Calculated properties

formula & case & theory & remark & result \\
\hline
borophosphosilicate glass with three B and two P to 14 Si (modelled as Si28B6P4O75) & reaction B-O + CH3OH → B-OCH3 + H-O of one molecule with one B-O bond, at one 1.36 Å bond picked as typical, with the attacked B bonded to 3 O, and the leaving O to 1 B and 1 Si at an angle of 124° to the bond, at the transition state & r2SCAN+rVV10 & the glass is a bond-switching model & partial charge of the attacked boron from Bader analysis 2.43 e; Bader charge q(O) of the leaving atom -1.50 e; q_Bader(O of the molecule) -1.33 e; Bader charge of the transferred hydrogen 0.63 e \\
non-crystalline sp² BN & reaction B-N + HCl → B-Cl + H-N of one molecule with one B-N bond, at one 1.51 Å bond picked for a low product, with the attacked B bonded to 3 N, and the leaving N to 3 B at angles of 105° and 135° to the bond, before the molecule comes & r2SCAN+rVV10 & the glass is a bond-switching model & partial charge of the attacked boron from Bader analysis 2.28 e; Bader charge q(N) of the leaving atom -2.23 e \\
BSG dielectric containing four boron atoms per 15 silicon atoms (represented by Si30B8O72) & reaction B-O + HCl → B-Cl + H-O of one molecule with one B-O bond, one 1.36 Å B–O bond chosen for a low transition state, attacked B bonded to 3 O, leaving O bonded to 1 B and 1 Si at 138° to the bond, in the product & r2SCAN+rVV10 & the glass is a bond-switching model; the attacked bond doesn't fully break & partial charge of the attacked boron from Bader analysis 2.36 e; Bader charge q(O) of the leaving atom -1.49 e; q_Bader(Cl of the molecule) -0.74 e; Bader charge of the transferred hydrogen 0.68 e \\